Computed values

[PBEsol on HSE06 geometries] wurtzite GaN, Au_{Ga} defect, charge 0, spin 1, about Cs symmetry, nucleus: Ga with 4 N at 1.94 to 1.95 Å, 3.23 Å from the atom with the most spin (remark: the ground state is unsure; the isotropic part lacks core polarization): isotropic ⁶⁹Ga hyperfine coupling a = -17.6 MHz, axial ⁶⁹Ga hyperfine coupling b (A∥ = a + 2b) = 1.27 MHz